[r2SCAN meta-GGA] Sc4RuCu2Zn (space group R-3m): average Bader charge of Sc = 1.49 e, average Bader charge of Ru = -2.09 e, average Bader charge of Cu = -1.28 e, average Bader charge of Zn = -1.30 e
[r2SCAN meta-GGA] CoPt5As (space group P4/mmm): average Bader charge of Co = 0.85 e, average Bader charge of Pt = -0.26 e, average Bader charge of As = 0.43 e
[r²SCAN+U] Cu₆MgOF₁₁ (space group P1, triclinic): average Bader charge of Cu = 1.28 e, average Bader charge of Mg = 1.79 e, average Bader charge of O = -1.02 e, average Bader charge of F = -0.77 e
[r2SCAN meta-GGA] LaFe2Al10 (space group Cmcm): average Bader charge of La = 1.22 e, average Bader charge of Fe = -2.73 e, average Bader charge of Al = 0.42 e
[r2SCAN meta-GGA] BaAg₂ZnAl intermetallic (space group Imm2, orthorhombic): average Bader charge of Ba = 1.26 e, average Bader charge of Ag = -0.64 e, average Bader charge of Zn = -0.45 e, average Bader charge of Al = 0.47 e
[r2SCAN meta-GGA] Ba₄SrAu intermetallic (space group P2₁/m, monoclinic): average Bader charge of Ba = 0.61 e, average Bader charge of Sr = -0.60 e, average Bader charge of Au = -1.86 e
[r2SCAN meta-GGA] CaPdCu₄ intermetallic (space group P-6m2, hexagonal): average Bader charge of Ca = 1.41 e, average Bader charge of Pd = -0.72 e, average Bader charge of Cu = -0.17 e
[r2SCAN meta-GGA] La2Y2Rh3 (space group I213): average Bader charge of La = 1.19 e, average Bader charge of Y = 1.59 e, average Bader charge of Rh = -1.85 e
[r²SCAN+U] magnesium cobalt oxide (MgCo₄O₈) (space group R3m, rhombohedral): average Bader charge of Mg = 1.75 e, average Bader charge of Co = 1.60 e, average Bader charge of O = -1.02 e
[r2SCAN meta-GGA] lanthanum germanide (La₂Ge₃) (space group P-1, triclinic): average Bader charge of La = 1.42 e, average Bader charge of Ge = -0.95 e
[r2SCAN meta-GGA] V₃Mn intermetallic (space group Cmcm, orthorhombic): average Bader charge of V = 0.22 e, average Bader charge of Mn = -0.65 e
[r2SCAN meta-GGA] silver palladium sulfide (AgPd₂S₃) (space group P-3m1, trigonal): average Bader charge of Ag = 0.43 e, average Bader charge of Pd = 0.40 e, average Bader charge of S = -0.41 e